V$_{2}$SnGe [Pmmm], under 12 GPa / BLYP / D(E) averaged from about 0.2 eV below to about 0.2 eV above E$_{F}$ 0.802 states/eV per atom / mean carrier speed at the Fermi energy 3.774 10⁵ m/s
Pb$_{4}$GeSeTe$_{4}$ [R3m], (0001) biaxial strain, ε = -1.6% / DFT-PBEsol / a-axis length 4.348 Å / cell parameter along the c axis 55.61 Å / volumetric mass density 8.155 g/cm3 / ⟨d$_{NN}$⟩ 3.058 Å / shortest Se–neighbor distance in the first coordination shell 2.926 Å / distance from Se to its farthest first-shell neighbor 2.992 Å
Bi4As [I4/mmm] / WC / D(E) averaged from about 0.2 eV below to about 0.2 eV above E$_{F}$ 0.663 states/eV per atom
Ta$_{2}$MoGeSi$_{5}$ [Cm] / DFT (LDA) (remark: doubtful: it includes the strain energy of another functional's geometry) / ΔH$_{f}$ -0.46 eV per atom
Fe$_{2}$CoCu [P2/m] / CHGNet 0.3.0 (machine-learned potential) / V/N 11.5 Å³ per atom
ScTaO$_{4}$ [Pc], (010) in-plane biaxial strain of +2%, no out-of-plane cell relaxation / SevenNet-0 (machine-learned potential) / E$_{strain}$ 6.337 meV/atom / mean in-plane stress (negative in compression) 4.036 GPa
In5Sb3As2 [I-4m2] / PET-OMat-S (machine-learned potential) / V/N 33.7 Å³ per atom
Ni$_{2}$Cu$_{3}$ [C2/m], (100) biaxial strain, ε = +0.75% / EAM (force field) / E$_{strain}$ 1.022 meV/atom / mean in-plane stress (negative in compression) 1.859 GPa